{"formula": "AgZn2InTe4", "sg": "I-42m", "xc": "r2SCAN meta-GGA", "r2SCAN electronic dielectric constant": 8.71}
{"formula": "TaIr3Al2", "sg": "P4/mmm", "case": "(001) surface", "xc": "learned potential, on a structure that it relaxed and DFT didn't", "E_ads of CO (MLIP energy and geometry, no DFT relaxation) [eV]": -1.52}
{"formula": "Ca₂MoO₅", "sg": "C2, no. 5", "xc": "r2SCAN meta-GGA", "magnetization M [Bohr magnetons per atom]": 0.00}
{"formula": "NbMo2B4", "sg": "Immm", "xc": "r2SCAN meta-GGA", "magnetization M [Bohr magnetons per atom]": 0.00}
{"formula": "KCdGe", "sg": "P2₁/c, no. 14", "xc": "r2SCAN meta-GGA", "bulk modulus K [GPa]": 28}
{"formula": "PdSbAs", "sg": "P2₁3, no. 198", "xc": "r²SCAN+rVV10", "bulk modulus K [GPa]": 113}
{"formula": "tungsten trioxide (WO₃)", "sg": "P2₁/c, no. 14", "xc": "G₀W₀@r²SCAN (with r²SCAN's spin-orbit coupling added)", "computed smallest direct gap from G0W0 with spin-orbit coupling [eV]": 3.25, "computed ΔEg (direct minus fundamental, SOC-corrected G0W0) [eV]": 0.00}
{"formula": "schiavinatoite (NbBO₄)", "xc": "HSE06 hybrid DFT", "computed direct gap Eg^dir [eV]": 4.33, "calculated density [g/cm3]": 5.29, "E_compound − E_competing phases [meV/atom]": -27, "measured": "density 5.27 g/cm³ (zircon type, X-ray density)"}